Computed values

crystal	symmetry	case	theory	remark	electron effective mass [m_e]
Na2SiSe3	No. 36	-	DFT-HSE06	-	0.30
In2C3N6	No. 12	-	DFT-PBEsol	-	0.59
KAlSe2	I4/mcm	+2.4% biaxial strain in the (001) plane	PBEsol+D3(BJ)	-	0.22
Na4SO5	I4	-	DFT-r2SCAN	-	0.54
Rh4Sb4SeS3	R3	+3% biaxial strain in the (0001) plane	DFT-r2SCAN	doubtful	2.69
CsKLiSb	P21/m	on the lattice of CsRbLiSb	mBEEF	-	0.23
SrBi2TiO6	R3	-	AM05	doubtful	1.74
Bi2WO6	No. 12	ε_[010] = -1.5%, uniaxial	DFT-PBEsol	-	1.01